DFT results

Task: estimate the LAK on r²SCAN geometries result for an O atom (bonded to 3 In; 3.28 Å from the defect) at interstitial H (charge +1; as a hydroxyl; nearest metals Zn at 2.5 Å, Zn at 2.5 Å, In at 2.8 Å, Zn at 3.4 Å and In at 3.5 Å) in reduced-density amorphous InGaZnO4 (ρ = 5.53 g cm⁻³) (remark: such values missed their lab check; a learned potential made the glass).
Answer: ¹⁷O quadrupole coupling constant (C_Q) 3.36 MHz

Q: What does HSE06 on r²SCAN geometries give for an O atom (bonded to 2 In and 2 Ga; 3.92 Å from the defect) at an O vacancy (charge 0; the missing O was bonded to 1 In, 1 Ga and 1 Zn; nearest metals Zn at 1.5 Å, Ga at 1.6 Å, In at 2.5 Å, Ga at 3.1 Å and Ga at 3.1 Å) in amorphous InGaZnO_x (In/Ga/Zn molar ratio 1/3/2) (remark: such values missed their lab check; a learned potential made the glass; the sign means little, as η is near 1)?
A: The ¹⁷O quadrupole coupling constant (C_Q) is 3.51 MHz.

Task: estimate the LAK on r²SCAN geometries result for an O atom (bonded to 1 In and 3 Zn at 1.96 to 2.13 Å) in a-In-Zn-O (cation ratio In:Zn = 1:3) (pristine structure from quench run 1) (remark: such values missed their lab check; a learned potential made the glass).
Answer: ¹⁷O quadrupole coupling constant (C_Q) -3.38 MHz

Task: estimate the HSE06 on r²SCAN geometries result for an O atom (bonded to 1 In and 3 Zn; 3.63 Å from the defect) at an O vacancy (charge +2; the missing O was bonded to 2 In and 2 Zn; nearest metals In at 2.2 Å, Zn at 2.3 Å, Zn at 2.4 Å, In at 2.6 Å and Zn at 3.4 Å) in a-In-Zn-O (cation ratio In:Zn = 1:2) (remark: such values missed their lab check; a learned potential made the glass; includes a lasting rearrangement of the glass).
Answer: ¹⁷O quadrupole coupling constant (C_Q) 2.91 MHz

Task: estimate the LAK on r²SCAN geometries result for an O atom (bonded to 4 In; 2.85 Å from the defect) at interstitial H (charge -1; as a hydroxyl; nearest metals In at 2.6 Å, In at 2.7 Å, In at 2.8 Å, In at 2.9 Å and In at 3.0 Å) in a-In2O3 (remark: such values missed their lab check; a learned potential made the glass; metals trap two of the electrons, and in HSE06 such forms are almost never as stable as charge +1; includes a lasting rearrangement of the glass).
Answer: ¹⁷O quadrupole coupling constant (C_Q) 1.43 MHz

Task: estimate the HSE06 on r²SCAN geometries result for an O atom (bonded to 2 In and 1 Ga; 3.48 Å from the defect) at an O vacancy (charge 0; the missing O was bonded to 2 In and 2 Zn; nearest metals Zn at 1.7 Å, In at 2.0 Å, Zn at 2.3 Å, In at 2.5 Å and In at 3.2 Å) in amorphous In-Ga-Zn oxide (In:Ga:Zn = 3:1:2) (remark: such values missed their lab check; a learned potential made the glass; it may ionize in a larger cell).
Answer: ¹⁷O quadrupole coupling constant (C_Q) 5.75 MHz

Task: estimate the LAK on r²SCAN geometries result for an O atom (bonded to 4 Zn at 1.94 to 2.08 Å) in amorphous In-Ga-Zn oxide (In:Ga:Zn = 1:1:4) (defect-free, quenched sample 3) (remark: such values missed their lab check; a learned potential made the glass).
Answer: ¹⁷O quadrupole coupling constant (C_Q) 3.65 MHz

Task: estimate the LAK on r²SCAN geometries result for an O atom (bonded to 2 Ga and 1 Zn; 3.64 Å from the defect) at an O vacancy (charge 0; the missing O was bonded to 2 Ga and 1 Zn; nearest metals Ga at 1.6 Å, Ga at 1.8 Å, Zn at 2.5 Å, Ga at 3.0 Å and Ga at 3.3 Å) in amorphous Ga-Zn oxide (Ga:Zn = 5:1) (remark: such values missed their lab check; a learned potential made the glass).
Answer: ¹⁷O quadrupole coupling constant (C_Q) 5.09 MHz

Task: estimate the LAK on r²SCAN geometries result for an O atom (bonded to 3 In and 1 Ga; 2.60 Å from the defect) at an O vacancy holding two H (charge +2; as one H on metal and a hydroxyl; the missing O was bonded to 3 In; nearest metals In at 1.8 Å, In at 2.2 Å, In at 2.3 Å, In at 3.7 Å and In at 3.7 Å) in a-In-Ga-O (cation ratio In:Ga = 3:1) (remark: such values missed their lab check; a learned potential made the glass).
Answer: ¹⁷O quadrupole coupling constant (C_Q) -1.35 MHz

Task: estimate the HSE06 on r²SCAN geometries result for an O atom (bonded to 1 In and 2 Ga; to 2 In and 2 Ga without the defect; 2.91 Å from the defect) at an O vacancy holding two H (charge 0; as two H on metals; the missing O was bonded to 2 In and 1 Ga; nearest metals Ga at 1.9 Å, In at 2.1 Å, In at 2.2 Å, Ga at 3.6 Å and In at 3.7 Å) in a-In-Ga-O (cation ratio In:Ga = 1:1) (remark: such values missed their lab check; a learned potential made the glass).
Answer: ¹⁷O quadrupole coupling constant (C_Q) 4.55 MHz

Q: What does DFT-r2SCAN give for an O atom (of a hydroxyl; neighbours Zn at 2.00 Å (which has 5 O), Zn at 2.00 Å (4 O), Zn at 2.02 Å (4 O); H at 1.022 Å; 1.02 Å from the defect) at interstitial H (charge +1; as a hydroxyl; nearest metals Zn at 2.4 Å, Zn at 2.4 Å, Zn at 2.4 Å, Zn at 2.5 Å and Zn at 2.5 Å) in a-In-Zn-O (cation ratio In:Zn = 1:5) (remark: such values missed their lab check; a learned potential made the glass)?
A: The ¹⁷O quadrupole coupling constant (C_Q) is -3.23 MHz and the quadrupolar asymmetry parameter ηQ is 0.55.

Task: estimate the HSE06 on r²SCAN geometries result for an O atom (bonded to 1 In, 1 Ga and 1 Zn at 1.80 to 2.14 Å) in amorphous InGaZnO_x (In/Ga/Zn molar ratio 1/3/6) (pristine structure from quench run 2) (remark: such values missed their lab check; a learned potential made the glass).
Answer: ¹⁷O quadrupole coupling constant (C_Q) 5.38 MHz